{"compound": "AcFe₅P₃", "space_group": "Cmcm", "method": "r2SCAN", "density ρ [g cm⁻³]": 7.42, "decomposition energy (negative if stable) [meV per atom]": 53, "E_coh per atom [eV/atom]": 4.67, "density of states at the Fermi energy [per eV per atom]": 0.47}
{"compound": "NiCoMoS₄", "space_group": "P3m1", "method": "r²SCAN+rVV10", "density ρ [g cm⁻³]": 5.28, "decomposition energy (negative if stable) [meV per atom]": 109, "E_coh per atom [eV/atom]": 4.64, "density of states at the Fermi energy [per eV per atom]": 0.19}
{"compound": "CaAlO₂", "space_group": "I4₁/a", "method": "r2SCAN", "density ρ [g cm⁻³]": 2.29, "decomposition energy (negative if stable) [meV per atom]": 275, "E_coh per atom [eV/atom]": 5.59}
{"compound": "Al2ZrS5", "space_group": "R3m", "method": "r²SCAN+rVV10", "density ρ [g cm⁻³]": 3.03, "decomposition energy (negative if stable) [meV per atom]": 26, "E_coh per atom [eV/atom]": 5.04}
{"compound": "Ba2FeCrO5", "space_group": "P-62m", "method": "r²SCAN+U", "density ρ [g cm⁻³]": 5.47, "decomposition energy (negative if stable) [meV per atom]": -20}
{"compound": "Cu₂O₃", "space_group": "Fdd2", "method": "SCAN", "density ρ [g cm⁻³]": 5.97}
{"compound": "CrIrGa", "space_group": "P-62m", "method": "r2SCAN", "density ρ [g cm⁻³]": 12.28, "decomposition energy (negative if stable) [meV per atom]": 7, "E_coh per atom [eV/atom]": 4.82, "density of states at the Fermi energy [per eV per atom]": 0.59}
{"compound": "BaZn₂S₃", "space_group": "Pmn2₁", "method": "r2SCAN", "density ρ [g cm⁻³]": 4.15, "decomposition energy (negative if stable) [meV per atom]": 145, "E_coh per atom [eV/atom]": 3.63}
{"compound": "NiBSb₂", "space_group": "P2₁/c", "method": "r²SCAN+rVV10", "density ρ [g cm⁻³]": 7.05, "decomposition energy (negative if stable) [meV per atom]": 95, "E_coh per atom [eV/atom]": 4.26, "density of states at the Fermi energy [per eV per atom]": 0.33}
{"compound": "La₂FeS₄", "space_group": "P2/c", "method": "r²SCAN+rVV10", "density ρ [g cm⁻³]": 4.48, "decomposition energy (negative if stable) [meV per atom]": 65, "E_coh per atom [eV/atom]": 5.57, "experiment": "La2FeS4 (monoclinic superstructure): density = 4.98 g/cm³ (X-ray density, X-ray diffraction)"}
{"compound": "Cs₂Ba₂OTe₂", "space_group": "I4/mmm", "method": "r2SCAN", "density ρ [g cm⁻³]": 4.75, "decomposition energy (negative if stable) [meV per atom]": 30, "E_coh per atom [eV/atom]": 3.75}
{"compound": "ScAsS", "space_group": "Cmcm", "method": "r2SCAN", "density ρ [g cm⁻³]": 4.16, "decomposition energy (negative if stable) [meV per atom]": 140, "E_coh per atom [eV/atom]": 4.71, "density of states at the Fermi energy [per eV per atom]": 0.23}